Simulation summary

compound	space group	method	remark	energy of mixing from WN and TaN in the P63mc structure [meV/atom]
trigonal Ta7WN8	P-3m1	MACE-MPA-0 (machine-learned potential)	doubtful	1.519